* ThNF in R-3m: r2SCAN meta-GGA mean linear thermal expansion coefficient at 300 K within the full quasi-harmonic approximation (r2SCAN) 10.7 ppm/°C, r²SCAN fraction of the positive part of CTE(300 K) compensated by modes with γ<sub>i</sub> < 0 0.00 %, lowest principal thermal expansivity at 300 K from r²SCAN 8.0 ppm/°C, maximum directional CTE α<sub>max</sub> (r2SCAN, 300 K) 14.0 ppm/°C, axial CTE anisotropy Δα (max − min) at T = 300 K, r2SCAN 6.0 ppm/°C
* calcium magnesium aluminum oxide (Ca<sub>3</sub>MgAl<sub>6</sub>O<sub>12</sub>) in R3m: r2SCAN meta-GGA mean linear thermal expansion coefficient at 300 K within the full quasi-harmonic approximation (r2SCAN) 3.7 ppm/°C, r²SCAN fraction of the positive part of CTE(300 K) compensated by modes with γ<sub>i</sub> < 0 22 %
* zirconium tin oxide (ZrSn<sub>2</sub>O<sub>6</sub>) in P4<sub>2</sub>/mnm: r2SCAN meta-GGA mean linear thermal expansion coefficient at 300 K within the full quasi-harmonic approximation (r2SCAN) 3.1 ppm/°C, r²SCAN fraction of the positive part of CTE(300 K) compensated by modes with γ<sub>i</sub> < 0 22 %, ratio of lattice thermal conductivity to coefficient of linear thermal expansion at 300 K (r2SCAN) 8.21 MW/m
* Cs2HgCdF6 in Fm-3m: r2SCAN meta-GGA mean linear thermal expansion coefficient at 300 K within the full quasi-harmonic approximation (r2SCAN) 14.5 ppm/°C, r²SCAN fraction of the positive part of CTE(300 K) compensated by modes with γ<sub>i</sub> < 0 6 %, r2SCAN thermal pressure coefficient in the high-temperature limit 2.55 MPa/K
* ZrW2N4 in Pbcn: r2SCAN meta-GGA mean linear thermal expansion coefficient at 300 K within the full quasi-harmonic approximation (r2SCAN) 4.0 ppm/°C, r²SCAN fraction of the positive part of CTE(300 K) compensated by modes with γ<sub>i</sub> < 0 0.00 %, ratio of lattice thermal conductivity to coefficient of linear thermal expansion at 300 K (r2SCAN) 6.37 MW/m
* LiAlP<sub>2</sub>S<sub>6</sub> in P-31c: r2SCAN+rVV10 mean linear thermal expansion coefficient at 300 K within the full quasi-harmonic approximation (r2SCAN) 17.5 ppm/°C, r²SCAN fraction of the positive part of CTE(300 K) compensated by modes with γ<sub>i</sub> < 0 0.00 %, lowest principal thermal expansivity at 300 K from r²SCAN 12.5 ppm/°C, maximum directional CTE α<sub>max</sub> (r2SCAN, 300 K) 21.9 ppm/°C
* Ag<sub>2</sub>Sc<sub>3</sub>AsTe<sub>4</sub> in R-3m: r2SCAN+rVV10 mean linear thermal expansion coefficient at 300 K within the full quasi-harmonic approximation (r2SCAN) 12.7 ppm/°C, r²SCAN fraction of the positive part of CTE(300 K) compensated by modes with γ<sub>i</sub> < 0 5 %, adiabatic temperature rise per unit pressure at 300 K from dispersion-corrected r2SCAN 7.1 K/GPa
* LaAlTeO6 in P312: r2SCAN meta-GGA mean linear thermal expansion coefficient at 300 K within the full quasi-harmonic approximation (r2SCAN) 4.2 ppm/°C, r²SCAN fraction of the positive part of CTE(300 K) compensated by modes with γ<sub>i</sub> < 0 9 %, ratio of lattice thermal conductivity to coefficient of linear thermal expansion at 300 K (r2SCAN) 2.00 MW/m